Relaxed structures from a DFT study of Sn on In's site at the P core of the 90° Shockley partial in InP (F-43m)

They can include metastable forms and reference structures, such as a clean host or a free molecule. Learned potentials proposed many of the starting structures, and made any amorphous part.

The defect in the dipole's cell (In287P288Sn, charge -1), relaxed in r2SCAN:
576
Lattice="20.4103 -20.5032 0.021 22.9027 20.5032 -0.0398 0 0 16.707" pbc="T T T"
P 11.409 -10.686 0.012
P 25.869 -10.65 0.007
In 21.086 -9.826 0.007
In 28.269 -9.814 0.012
P 21.134 -7.269 0.01
P 28.302 -7.264 0.024
In 8.95 -6.371 0.01
In 23.541 -6.4 0.013
In 30.683 -6.39 0.047
P 30.776 -3.855 0.034
P 8.85 -3.815 0.01
P 16.476 -3.848 0
P 23.663 -3.849 0.021
In 18.922 -2.993 0.01
In 26.062 -2.957 0.019
P 19.343 -0.459 0.004
In 8.182 0.406 0.033
In 21.748 0.437 -0.004
P 29.315 2.95 0.028
P 22.066 2.984 0.007
P 14.997 3.106 -0.008
In 17.376 3.892 0.007
In 24.491 3.853 0.009
P 31.868 6.312 0.019
P 17.443 6.435 0.012
P 24.598 6.414 0.004
In 34.284 7.225 -0.025
In 19.835 7.276 0.002
In 27.02 7.263 0.006
P 12.641 9.808 -0.016
P 19.844 9.827 0
P 27.051 9.827 -0.008
In 15.045 10.624 0.027
In 22.239 10.691 -0.013
In 29.473 10.676 -0.003
P 22.184 13.249 -0.029
P 29.44 13.242 -0.024
In 17.387 14.026 -0.021
In 24.588 14.104 -0.032
P 3.537 -0.44 0.057
P 26.372 -0.425 0.051
In 31.808 3.706 0.077
P 14.995 13.168 0.066
In 33.174 -3.061 0.235
In 14.535 0.593 0.205
P 33.907 -0.594 0.788
In 12.046 0.596 1.469
P 35.969 -0.629 1.691
P 12.748 -3.723 1.931
In 12.67 -6.303 2.028
P 29.939 -0.463 2.042
In 40.884 0.452 2.023
P 11.418 3.041 2.019
In 6.75 3.896 2.032
In 9.06 7.282 2.038
P 20.853 16.636 2.037
In 23.236 17.509 2.035
P 22.869 20.056 2.037
P 17.626 -17.505 2.07
In 20.033 -16.646 2.084
P 19.911 -14.092 2.088
P 27.078 -14.059 2.071
In 15.017 -13.275 2.087
In 22.316 -13.239 2.092
P 15.03 -10.693 2.088
P 22.284 -10.683 2.093
P 29.446 -10.68 2.089
In 31.854 -9.894 2.096
In 10.211 -9.772 2.105
In 17.456 -9.83 2.094
In 24.681 -9.815 2.1
P 31.845 -7.36 2.091
P 17.512 -7.264 2.104
P 24.721 -7.263 2.1
P 10.229 -7.183 2.096
In 19.938 -6.41 2.102
In 27.117 -6.402 2.108
P 20.078 -3.852 2.117
P 27.22 -3.854 2.098
P 5.225 -3.817 2.095
In 36.507 -3.129 2.064
In 22.5 -2.973 2.111
In 29.616 -3.002 2.111
In 7.647 -2.915 2.136
In 15.274 -2.932 2.067
P 15.891 -0.444 2.127
P 22.828 -0.428 2.131
In 4.785 0.43 2.124
In 18.266 0.417 2.123
In 25.236 0.468 2.118
P 4.388 2.977 2.066
P 18.503 2.973 2.096
P 25.676 3.003 2.111
In 35.518 3.709 2.051
In 20.897 3.845 2.102
In 28.139 3.842 2.11
In 13.78 3.945 2.054
P 35.496 6.311 2.054
P 21.005 6.404 2.094
P 28.226 6.41 2.103
P 13.834 6.482 2.085
In 30.672 7.22 2.11
In 16.245 7.255 2.097
In 23.407 7.275 2.092
P 16.246 9.8 2.108
P 23.437 9.837 2.08
P 30.704 9.809 2.084
In 18.638 10.656 2.088
In 25.848 10.697 2.078
P 18.585 13.206 2.074
P 25.811 13.26 2.062
In 20.972 14.082 2.061
In 28.229 14.125 2.066
In 34.225 -6.526 2.201
P 33.011 2.862 2.216
P 7.238 -0.375 2.252
P 34.162 -3.996 2.355
In 32.289 0.387 2.541
P 12.31 -0.42 3.859
In 37.102 0.427 3.909
P 39.588 -0.435 4.021
In 11.64 -2.887 4.09
In 1.149 0.436 4.143
In 28.815 0.422 4.113
P 14.914 2.975 4.13
P 36.848 2.969 4.112
P 7.869 3.107 4.144
In 39.283 3.837 4.108
In 10.26 3.94 4.118
P 10.252 6.483 4.127
In 34.299 7.228 4.149
P 29.509 13.313 4.149
In 24.577 14.091 4.148
P 24.448 16.646 4.128
In 19.646 17.529 4.103
P 21.228 -17.518 4.17
In 23.626 -16.659 4.179
P 16.273 -14.105 4.168
P 23.504 -14.105 4.18
In 18.692 -13.248 4.174
In 25.897 -13.249 4.177
P 11.417 -10.684 4.186
P 18.675 -10.687 4.178
P 25.852 -10.698 4.183
In 28.246 -9.867 4.18
In 13.829 -9.773 4.168
In 21.087 -9.83 4.181
P 21.14 -7.273 4.186
P 28.25 -7.329 4.189
P 13.858 -7.188 4.151
In 30.66 -6.581 4.193
In 16.308 -6.37 4.19
In 23.544 -6.397 4.187
In 9.029 -6.24 4.187
P 30.63 -4.066 4.176
P 37.713 -3.905 4.157
P 16.42 -3.807 4.203
P 23.683 -3.845 4.192
P 9.064 -3.633 4.195
In 3.946 -2.992 4.175
In 18.887 -2.973 4.203
In 26.088 -2.973 4.186
P 3.549 -0.448 4.17
P 26.414 -0.428 4.191
In 14.704 0.4 4.203
In 21.721 0.442 4.246
P 22.069 2.989 4.197
P 29.338 2.95 4.213
In 17.308 3.82 4.175
In 24.487 3.87 4.194
P 31.872 6.341 4.225
P 17.408 6.378 4.182
P 24.607 6.432 4.185
In 19.804 7.242 4.179
In 12.649 7.291 4.176
In 27.028 7.291 4.184
P 12.638 9.831 4.181
P 19.829 9.798 4.171
P 27.075 9.86 4.168
In 15.052 10.61 4.201
In 22.225 10.673 4.168
In 29.502 10.729 4.162
P 15.03 13.146 4.235
P 22.175 13.23 4.15
In 17.396 14.046 4.165
P 19.306 -0.438 4.273
In 31.838 3.754 4.303
In 32.923 -3.119 4.433
In 8.358 0.589 4.382
P 32.244 -0.637 5.061
In 10.84 0.588 5.658
P 30.207 -0.616 6.003
P 36.177 -0.499 6.052
In 40.829 0.434 6.118
P 17.6 -17.517 6.24
In 36.518 -3.045 6.224
P 11.425 3.039 6.182
In 35.636 3.839 6.247
In 13.814 3.862 6.234
P 35.556 6.403 6.237
In 9.061 7.278 6.228
P 18.594 13.192 6.243
P 25.802 13.245 6.238
In 20.972 14.092 6.233
In 28.218 14.102 6.232
P 20.847 16.651 6.193
In 23.232 17.524 6.209
P 22.86 20.074 6.179
In 20.016 -16.661 6.255
P 19.901 -14.102 6.265
P 27.078 -14.064 6.279
In 15.069 -13.224 6.258
In 22.308 -13.248 6.269
P 15.053 -10.656 6.252
P 22.278 -10.689 6.272
P 29.447 -10.678 6.269
In 31.85 -9.872 6.295
In 10.215 -9.77 6.273
In 17.479 -9.814 6.266
In 24.674 -9.821 6.266
P 17.535 -7.254 6.263
P 24.713 -7.269 6.278
P 31.845 -7.334 6.314
P 10.229 -7.181 6.273
In 34.242 -6.533 6.334
In 19.96 -6.403 6.276
In 27.112 -6.429 6.274
In 12.669 -6.303 6.264
P 27.199 -3.881 6.287
P 5.204 -3.847 6.256
P 20.109 -3.849 6.276
P 12.735 -3.719 6.273
In 29.595 -3.102 6.252
In 22.534 -2.973 6.288
In 7.614 -2.923 6.262
In 15.24 -2.915 6.314
P 6.993 -0.434 6.316
P 22.936 -0.434 6.3
In 4.627 0.425 6.294
In 18.089 0.431 6.346
In 25.346 0.463 6.306
P 4.378 2.984 6.255
P 18.473 2.974 6.274
P 25.68 3.008 6.285
In 20.88 3.841 6.278
In 6.751 3.888 6.26
In 28.127 3.85 6.277
P 13.827 6.422 6.251
P 20.994 6.402 6.272
P 28.227 6.415 6.274
In 16.23 7.231 6.27
In 23.399 7.271 6.271
In 30.66 7.264 6.289
P 16.246 9.777 6.281
P 23.431 9.831 6.259
P 30.698 9.84 6.259
In 18.637 10.642 6.257
In 25.844 10.685 6.256
P 34.206 -3.998 6.41
P 15.631 -0.376 6.434
P 33.221 2.934 6.387
In 33.884 0.452 6.687
P 10.569 -0.436 8.033
In 37.38 0.402 8.111
P 21.214 -17.519 8.348
In 13.842 -9.801 8.348
In 28.271 -9.812 8.348
P 13.896 -7.23 8.328
P 37.722 -3.942 8.289
In 11.266 -2.906 8.263
P 39.766 -0.454 8.25
P 26.643 -0.423 8.31
In 1.11 0.428 8.345
In 29.146 0.416 8.305
P 36.882 2.934 8.314
P 7.927 2.983 8.326
P 29.393 2.969 8.335
P 14.993 3.109 8.345
In 10.287 3.894 8.281
In 39.29 3.851 8.304
P 10.249 6.444 8.309
In 34.305 7.249 8.332
In 12.647 7.26 8.34
P 27.052 9.825 8.349
In 22.236 10.696 8.345
P 29.439 13.244 8.331
P 22.182 13.253 8.327
In 17.394 14.017 8.327
In 24.587 14.108 8.325
P 24.457 16.664 8.302
In 19.658 17.494 8.288
In 23.609 -16.656 8.358
P 16.282 -14.09 8.351
P 23.508 -14.096 8.358
In 18.7 -13.236 8.356
In 25.89 -13.198 8.35
P 11.417 -10.668 8.366
P 18.68 -10.673 8.359
P 25.871 -10.648 8.357
In 21.094 -9.818 8.362
P 21.152 -7.258 8.371
P 28.305 -7.258 8.367
In 8.95 -6.37 8.365
In 16.337 -6.395 8.356
In 23.563 -6.387 8.374
In 30.692 -6.397 8.376
P 8.849 -3.814 8.367
P 16.485 -3.841 8.356
P 23.713 -3.83 8.378
P 30.79 -3.849 8.38
In 3.966 -2.978 8.351
In 18.933 -2.985 8.37
In 26.125 -2.947 8.383
P 19.359 -0.451 8.368
P 3.535 -0.44 8.415
In 8.181 0.406 8.389
In 21.769 0.44 8.375
P 22.068 2.99 8.367
In 31.87 3.783 8.427
In 17.37 3.899 8.365
In 24.49 3.862 8.375
P 17.438 6.442 8.364
P 24.598 6.42 8.362
P 31.881 6.365 8.368
In 19.829 7.283 8.359
In 27.023 7.26 8.368
P 12.637 9.809 8.359
P 19.84 9.833 8.353
In 15.052 10.595 8.369
In 29.473 10.679 8.354
P 15.011 13.133 8.396
In 33.21 -3.099 8.56
In 14.526 0.597 8.564
P 34 -0.643 9.061
In 12.041 0.597 9.827
P 36.029 -0.654 10.011
P 12.749 -3.72 10.284
P 17.62 -17.506 10.426
In 20.029 -16.646 10.439
P 19.913 -14.09 10.443
P 27.077 -14.055 10.425
In 15.031 -13.263 10.442
In 22.319 -13.234 10.446
P 15.041 -10.683 10.442
P 22.295 -10.675 10.449
P 29.44 -10.677 10.435
In 17.466 -9.82 10.449
In 24.693 -9.806 10.45
In 27.139 -6.366 10.438
In 12.671 -6.3 10.383
In 36.556 -3.156 10.391
In 15.275 -2.929 10.419
P 22.965 -0.422 10.449
In 25.431 0.439 10.426
In 40.851 0.447 10.372
P 4.387 2.98 10.421
P 11.416 3.042 10.374
P 18.502 2.98 10.45
P 25.715 2.992 10.445
In 35.541 3.729 10.4
In 6.749 3.899 10.387
In 13.779 3.941 10.41
P 35.515 6.327 10.405
P 21.002 6.412 10.448
P 28.246 6.38 10.444
P 13.837 6.477 10.442
In 9.059 7.278 10.39
P 23.435 9.84 10.435
P 30.706 9.814 10.44
In 18.638 10.66 10.443
In 25.848 10.697 10.435
P 18.584 13.211 10.43
P 25.81 13.26 10.417
In 20.97 14.089 10.416
In 28.228 14.125 10.423
P 20.841 16.643 10.389
In 23.226 17.513 10.389
P 22.846 20.06 10.387
In 31.843 -9.903 10.471
In 10.214 -9.769 10.462
P 17.525 -7.254 10.458
P 24.75 -7.25 10.465
P 31.824 -7.336 10.491
P 10.231 -7.18 10.451
In 34.265 -6.589 10.536
In 19.952 -6.399 10.458
P 5.222 -3.817 10.452
P 20.109 -3.84 10.468
P 27.275 -3.824 10.474
In 22.538 -2.958 10.463
In 29.685 -2.982 10.489
In 7.644 -2.915 10.492
P 30.128 -0.458 10.459
P 15.892 -0.441 10.478
In 4.782 0.432 10.481
In 18.264 0.423 10.476
P 33.05 2.92 10.541
In 28.182 3.801 10.468
In 20.896 3.854 10.457
In 30.68 7.226 10.476
In 16.246 7.255 10.455
In 23.406 7.279 10.45
P 16.248 9.799 10.465
P 34.236 -4.086 10.622
P 7.235 -0.375 10.607
In 32.567 0.411 10.858
P 12.309 -0.421 12.214
In 37.052 0.401 12.298
In 11.639 -2.888 12.444
P 39.561 -0.437 12.379
P 21.228 -17.513 12.525
In 23.627 -16.652 12.533
P 16.271 -14.113 12.524
P 23.512 -14.094 12.534
In 18.69 -13.25 12.529
In 25.906 -13.232 12.532
P 11.421 -10.686 12.54
P 18.68 -10.688 12.532
P 25.87 -10.671 12.538
In 28.274 -9.863 12.537
In 13.831 -9.772 12.521
In 21.093 -9.826 12.536
P 21.153 -7.268 12.539
P 13.86 -7.186 12.504
In 16.31 -6.366 12.54
In 23.556 -6.384 12.544
In 9.029 -6.242 12.542
P 37.705 -3.905 12.526
P 23.711 -3.834 12.546
P 9.063 -3.634 12.549
In 3.938 -2.99 12.529
In 18.894 -2.967 12.544
P 3.537 -0.446 12.523
P 26.534 -0.422 12.544
In 1.133 0.437 12.495
In 21.771 0.435 12.546
P 14.916 2.972 12.483
P 22.085 2.986 12.535
P 36.832 2.953 12.473
P 7.869 3.109 12.497
In 17.308 3.824 12.529
In 39.267 3.825 12.467
In 10.259 3.94 12.472
In 24.511 3.851 12.535
P 17.408 6.383 12.541
P 24.616 6.417 12.528
P 10.252 6.485 12.481
In 19.804 7.246 12.535
In 34.304 7.225 12.505
In 12.652 7.282 12.531
In 27.04 7.272 12.526
P 12.648 9.826 12.536
P 19.828 9.803 12.528
P 27.079 9.846 12.515
In 22.224 10.677 12.523
In 29.503 10.723 12.521
P 22.171 13.235 12.506
P 29.508 13.308 12.504
In 17.399 14.049 12.523
In 24.574 14.093 12.502
P 24.438 16.649 12.482
In 19.637 17.531 12.463
P 28.285 -7.289 12.553
Sn 30.664 -6.462 12.566
P 30.738 -3.966 12.6
P 16.426 -3.803 12.551
In 26.119 -2.948 12.567
P 19.342 -0.436 12.601
In 14.704 0.398 12.555
In 29.013 0.365 12.648
P 29.37 2.939 12.573
P 31.883 6.333 12.579
In 15.065 10.603 12.566
P 15.034 13.137 12.604
In 33.156 -3.077 12.682
In 8.358 0.59 12.736
In 31.855 3.738 12.662
P 32.572 -0.706 13.063
In 10.84 0.589 14.012
P 36.229 -0.497 14.501
In 40.805 0.427 14.48
P 11.426 3.04 14.535
P 22.845 20.075 14.534
P 17.593 -17.52 14.598
In 20.009 -16.663 14.61
P 19.902 -14.103 14.619
P 27.078 -14.06 14.633
In 15.056 -13.237 14.611
In 22.309 -13.246 14.623
P 15.048 -10.666 14.604
P 22.284 -10.686 14.626
P 29.446 -10.676 14.632
In 31.845 -9.88 14.633
In 10.214 -9.776 14.627
In 17.473 -9.82 14.617
In 24.682 -9.813 14.626
P 17.528 -7.26 14.613
P 24.733 -7.26 14.628
P 31.833 -7.314 14.641
P 10.229 -7.186 14.627
In 19.952 -6.406 14.623
In 12.668 -6.306 14.616
P 20.098 -3.853 14.62
P 5.203 -3.848 14.606
P 12.737 -3.721 14.624
In 22.521 -2.975 14.627
In 36.529 -3.037 14.614
In 7.612 -2.924 14.614
P 22.92 -0.439 14.627
In 4.624 0.426 14.643
In 25.335 0.448 14.616
P 4.378 2.985 14.607
P 18.48 2.971 14.621
P 25.691 2.997 14.631
In 20.889 3.833 14.619
In 28.145 3.842 14.638
In 35.598 3.806 14.61
In 6.75 3.891 14.613
In 13.817 3.856 14.586
P 13.833 6.415 14.602
P 21 6.396 14.62
P 28.229 6.411 14.624
P 35.546 6.379 14.594
In 16.233 7.236 14.631
In 30.665 7.245 14.646
In 9.062 7.275 14.584
In 23.406 7.261 14.615
P 23.433 9.824 14.607
P 30.701 9.826 14.614
In 18.639 10.647 14.616
In 25.846 10.679 14.602
P 18.591 13.197 14.604
P 25.802 13.24 14.587
In 20.969 14.097 14.59
In 28.217 14.101 14.585
P 20.834 16.655 14.557
In 23.221 17.526 14.565
In 34.258 -6.495 14.695
In 27.122 -6.379 14.667
P 27.244 -3.846 14.658
In 15.242 -2.916 14.662
In 29.612 -2.893 14.676
P 30.188 -0.453 14.724
P 6.991 -0.434 14.667
In 18.105 0.426 14.676
P 33.194 2.879 14.749
P 16.247 9.784 14.653
P 34.209 -3.979 14.796
P 15.643 -0.378 14.779
In 33.837 0.359 14.938
P 10.57 -0.437 16.385
In 37.391 0.416 16.533
In 11.268 -2.907 16.614
P 39.774 -0.453 16.635
In 28.807 0.396 16.615
In 10.288 3.895 16.635
P 21.214 -17.521 16.699
In 23.61 -16.658 16.711
P 16.276 -14.091 16.705
P 23.507 -14.097 16.711
In 18.695 -13.24 16.709
In 25.889 -13.199 16.707
P 18.672 -10.679 16.711
In 13.833 -9.812 16.7
P 13.889 -7.239 16.68
In 16.329 -6.402 16.707
P 37.71 -3.936 16.686
In 3.966 -2.979 16.701
In 1.113 0.427 16.692
P 36.874 2.941 16.681
P 7.928 2.984 16.677
In 39.282 3.853 16.662
P 10.251 6.445 16.663
In 12.65 7.259 16.683
P 24.459 16.661 16.651
In 19.649 17.495 16.662
